{"compound": "Pb8Sn2S5Se5", "space_group": "P-1", "system": "neutral sulfur-on-selenium antisite (S_Se) (site 1 of 3), 40-atom supercell, referenced to the pure elements", "method": "HSE06 hybrid DFT", "remark": "doubtful: it includes the strain energy of another functional's geometry", "formation energy [eV]": 0.06}
{"compound": "GeP", "space_group": "R3m", "system": "2D form, 4 monolayers", "method": "r²SCAN+D3(BJ)", "remark": "doubtful", "electron affinity [eV]": 4.57}
{"compound": "Ca2MgSbBi", "space_group": "Cmc21", "system": "(100) surface, 9.4 Å film", "method": "N12-SX", "IP [eV]": 3.77}
{"compound": "CuNb2O6", "space_group": "P-1", "system": "(100) surface, 10.9 Å film", "method": "DFT (PBEsol)", "remark": "not the ground state", "largest on-site spin moment [Bohr magnetons]": 0.599}
{"compound": "ordered Ga0.125Al0.875As", "space_group": "Amm2", "system": "silicon atom occupying an aluminum lattice site (Si_Al) (site 4 of 4), 1 out of 21", "method": "HSE06 hybrid DFT", "remark": "doubtful", "energy of substitution [eV]": 2.35}
{"compound": "TiMnIrZn", "space_group": "F-43m", "method": "DFT (PBEsol)", "remark": "without LO-TO splitting", "highest-frequency Γ mode without LO–TO splitting [1/cm]": 261}
{"compound": "cubic SnTe", "system": "chromium atom occupying a tin lattice site (Cr_Sn), 1 out of 16", "method": "DFT (PBEsol)", "total spin magnetic moment of the cell [Bohr magnetons]": 4, "largest on-site spin moment [Bohr magnetons]": 3.790}
{"compound": "(10-11) YCr6Ge6 surface", "space_group": "P6/mmm", "system": "7.7-Å-thick slab", "method": "DFT (PBEsol)", "remark": "doubtful", "magnetic moment [Bohr magnetons per atom]": 0.17}
{"compound": "TiRhAl5", "space_group": "P4/mmm", "system": "cobalt atom occupying a rhodium lattice site (Co_Rh), 1 out of 4", "method": "r2SCAN meta-GGA", "density of electronic states g(E) within roughly 0.4 eV on either side of the Fermi level [states/eV per atom]": 0.368}
{"compound": "Y6As3TeS2", "space_group": "C2/m", "system": "neutral arsenic-site vacancy (V_As) (site 2 of 2), 36 atoms/cell", "method": "DFT-LDA", "density of electronic states g(E) within roughly 0.4 eV on either side of the Fermi level [states/eV per atom]": 0.380}
{"compound": "(0 0 1) AuCu3Al2 surface", "space_group": "I4_1/amd", "system": "5.7-Å-thick slab", "method": "HSE06 hybrid DFT", "remark": "doubtful: it includes the strain energy of another functional's geometry", "E_surf [J m⁻²]": 1.58}
{"compound": "(0 1 0) WVO4 surface", "space_group": "Pmn2_1", "system": "9.4-Å-thick slab", "method": "rev-vdW-DF2+U", "density of electronic states g(E) within roughly 0.2 eV on either side of the Fermi level [states/eV per atom]": 0.387, "DOS spin polarization near E_F [%]": 34.86, "largest on-site spin moment [Bohr magnetons]": 1.857}